With r2SCAN, we obtain for the (110) facet of Mg3Zn2Sn [#123] (4.7 Å film) an electron work function of 3.8 eV.
Calculations on the (100) facet of AuCuZn2 [#59] (11.0 Å film) with PBEsol yield an electron work function of 4.8 eV.
With HSE06, we obtain for a (001) film of La2SnO (about 9 Å thick (on the ordered crystal's own axes), with Y for the outermost La) (remark: doubtful) an electron work function of 3.8 eV.
Calculations on the (110) facet of Co4AgAl5 [#123] (8.0 Å film) with PBEsol yield an electron work function of 4.9 eV.